First-principles data

Within PBEsol ΔSCF on r2SCAN+rVV10 geometries, a Si atom (in C3H7Cl2Si; bonded to C and 2 Cl, and to O of the surface) of reacted Si(nPr)Cl3 (split into C3H7Cl2Si (on Cu and O) and Cl (on Cu)) on bare (111) face of Cu2O (surface concentration Γ = 0.81 nm⁻²) (remark: its lab check passed, but had no case like this; another termination may be more stable; the surface is metastable, as it has a lower form; includes a rearrangement of the slab; other products may be lower; less sure, as electrons probably drifted into a level that the hole pulls down) is found to have a core-level Si 2p3/2 binding energy (from the vacuum level of the adsorbate-free surface, calibrated to one measured line) of 107.67 eV. An O atom (bonded to 1 In and 3 Zn; 3.37 Å from the defect) at interstitial H (charge -1; as H on metal; nearest metals Zn at 1.6 Å, Zn at 1.8 Å, Zn at 2.5 Å, In at 2.9 Å and Zn at 3.3 Å) in non-crystalline In-Zn oxide of metal composition In:Zn = 1:2 was studied in LAK on r2SCAN geometries (remark: such values missed their lab check; a learned potential made the glass; usually not the lowest form at this charge), where its quadrupole coupling C_Q of ¹⁷O equals -2.90 MHz.